α-cristobalite SiO<sub>2</sub>(101) with 4.9 single Si-OH groups per nm², reaction O-Ni(iPr-amd)* + N2H4 → O-Ni(NHNH2)* + HiPr-amd (co-reactant's ligand exchange; following O-H* + Ni(iPr-amd)2 → O-Ni(iPr-amd)* + HiPr-amd; the grafted Ni is bonded to one O and one OH of the surface; iPr-amd = N,N'-diisopropylacetamidinato), 1.63 nm² cell
functional: RPBE//r2SCAN+rVV10
remark: r2SCAN+rVV10 missed its lab check on barriers; a higher saddle may lie on the way; a spin crossing wasn't calculated; the path ends above the lowest product, and the step's own rise may be far lower; the reference surface isn't in its lowest form; the reference surface relaxed to a lower form; the surface rearranged as it relaxed
overall barrier height, largest energy difference between any state and a later, higher one, counting desorption: 0.82 eV